tetragonal MnFrSb (space group #129), neutral Fr self-interstitial (Fr_i), 24-atom simulation cell
functional: r2SCAN
calculated largest gap near EF: 0.651 eV
calculated energy gap between occupied and unoccupied states: 0.000 eV

tetragonal AlGa2NP2 (space group #119), (100) surface plane, 3.6-Å-thick slab
functional: AM05
calculated bandgap: 1.2 eV

tetragonal Au3RhHf2 (space group #99)
functional: PET-OMat-S (machine-learned potential)
formation energy per atom: -0.7 eV atom⁻¹

tetragonal Ti4TaC5 (space group #87)
functional: HSE06
calculated bandgap: 0.0 eV

Pb7S5SeTe (space group Imm2), neutral S vacancy (site 3 of 5), 28-atom cell, from the pure elements
functional: LDA
remark: doubtful: it includes the strain energy of another functional's geometry
E_f: 2.6 eV

cubic Al4MgCa (space group #216), neutral missing Al atom (VAl), 48-site supercell, all Δμ = 0 relative to the elemental phases
functional: r²SCAN+D3(BJ)
remark: doubtful: it includes the strain energy of another functional's geometry
E_f: 1.0 eV

hexagonal Zr2Se (space group #194), (11-20) surface plane, 6.9-Å-thick slab
functional: r2SCAN
surface energy γ: 1.6 J m⁻²

orthorhombic SnVS3Se (space group #46), Cl dopant on a Se site (Cl_Se), 16.7% Cl doping
functional: HSE06
total spin moment per cell: 7.296 Bohr magnetons
largest on-site spin moment: 1.671 Bohr magnetons